First-principles data

AlGa4N5 (I4/m) | GGA-PBEsol | bulk modulus B_0 239 GPa
TiNb2B6 (R-3m) | GGA-PBEsol | bulk modulus B_0 292 GPa